First-principles data

Q: What does SG4 give for a sheet of Bi2Sb2Ga2Te9 (space group C2/m) (1 layer) (remark: doubtful: it includes the strain energy of another functional's geometry)?
A: The ΔHf is -0.12 eV per atom.

Task: estimate the DFT-PBEsol result for Hf3RuCu2 (space group P4/mmm).
Answer: ΔHf -0.32 eV per atom

Q: What does DFT-HSE06 give for Ba4Zn2BiSb3 (space group Cm)?
A: The ΔHf is -0.96 eV per atom.

Task: estimate the PET-OMat-S (machine-learned potential) result for Nb3MoCo8 (space group P3m1).
Answer: ΔHf -0.10 eV per atom